HISS run on orthorhombic CrZr2TaC4 (Cmmm) finished: DOS within ~0.4 eV of EF = 0.097 states/eV per atom, DOS spin polarization near EF = 11.94 %, largest local spin magnetic moment μ_spin = 2.768 μB
PET-OMat-S (machine-learned potential) run on trigonal AuAg (P-3m1), neutral Ar in an interstitial position, gold-rich, 36 atoms/cell finished: energy of formation = 5.32 eV
PET-OMAD-S (machine-learned potential) run on trigonal HfZr7N4 (P3m1) finished: bulk elastic modulus = 146 GPa
HSE06 hybrid DFT run on (11-20)-oriented rhombohedral La2SbSe surface (R-3m), 4.4 Å thick layer finished: E_vac − EF = 2.78 eV
SevenNet-0 (machine-learned potential) run on tetragonal Ta5Mo4Ni (P4/mmm) finished: bulk elastic modulus = 228 GPa
HISS+SOC run on (010)-oriented monoclinic Mg2CdHgSe4 surface (Cm), 8.6 Å thick layer finished: calculated band-gap energy = 2.86 eV
HSE06 hybrid DFT run on Hg6SeTe5 (P2), In substituting for Hg (site 3 of 4), 1 in 12 finished: calculated widest gap in the density of states around EF = 0.267 eV, calculated electronic gap between occupied and empty levels = 0.000 eV
GGA-PBEsol run on orthorhombic ScNbB3 (Cmcm), neutral Nb monovacancy, 50-atom supercell, elemental reference states finished: energy of formation = 5.50 eV
GGA-PBEsol run on tetragonal TaPd9Zn2 (P4/mmm), neutral Ta antisite on the Zn site, 48-atom supercell, elemental reference states finished: energy of formation = -1.47 eV
revTPSS run on tetragonal ScAlGe (P4/nmm), Hf dopant on a Sc site, on 1 of 8 sublattice sites (remark: doubtful: it includes the strain energy of another functional's geometry) finished: substitution energy = 0.29 eV
GGA-PBEsol run on (100)-oriented tetragonal LaRuIrGa2 surface (I-4m2), 8.7 Å thick layer finished: calculated band-gap energy = 0.00 eV
MACE-MPA-0 (machine-learned potential) run on tetragonal Ta2Ru3 (I4/mmm) finished: mean atomic volume = 15.8 Å3/atom
DFT-LDA run on Mg2YNi (Cmcm), (010) surface, 9.9 Å film (remark: doubtful: it includes the strain energy of another functional's geometry) finished: surface energy σ = 1.02 J/m2
PET-MAD-S 1.6 (machine-learned potential) run on Sc2HfPd3Ge3 (Amm2), (110) surface, 5.5 Å film finished: surface energy σ = 1.97 J/m2
HISS+SOC run on monoclinic Cu2HfSe3 (P21/m) finished: calculated minimum direct band gap = 1.415 eV
GGA-PBEsol run on trigonal AgAl5 (P3m1), Cu dopant on an Ag site (site 2 of 2), on 1 of 8 sublattice sites finished: substitution energy = 0.04 eV
GGA-PBEsol run on rhombohedral Cs3Ag3As2 (R-3m) finished: bulk elastic modulus = 22 GPa
SevenNet-0 (machine-learned potential) run on trigonal TaGe2 (P3212), Ni dopant on a Ge site, on 1 of 18 sublattice sites finished: substitution energy = 0.01 eV
PET-MAD-S 1.6+D3(BJ) (machine-learned potential) run on monoclinic Na2Li2MgZnTe4 (Cm) finished: formation enthalpy = -1.05 eV per atom
HSE06 hybrid DFT run on Ti3CN2 (P21/m), Cl substituting for C, 1 in 4 finished: substitution energy = 2.55 eV
HSE06 hybrid DFT run on orthorhombic MgCoCrS4 (Imma), Nb dopant on a Cr site, on 1 of 4 sublattice sites (remark: doubtful: it includes the strain energy of another functional's geometry) finished: substitution energy = 0.80 eV
HSE06 hybrid DFT run on C40 WSi2, Ba dopant on a W site, on 1 of 9 sublattice sites finished: calculated electronic gap between occupied and empty levels = 0.000 eV
HSE06+D3 run on monoclinic HfTe5 (Cm) finished: length of lattice vector a = 13.91 Å, lattice parameter b = 3.945 Å, lattice parameter c = 8.977 Å, density = 6.945 g/cm³, average nearest-neighbour interatomic distance = 2.889 Å, β (conventional cell) = 127.6 ° [experiment: HfTe5 (Cmcm): density 6.858 g/cm³ (X-ray lattice constants)]
r2SCAN meta-GGA run on monoclinic Au2Cu3InSn6 (Cm), neutral Au antisite on the Cu site (next to 1 Cu, 1 In and 6 Sn), simulation box of 36 atoms finished: DOS within ~0.4 eV of EF = 0.335 states/eV per atom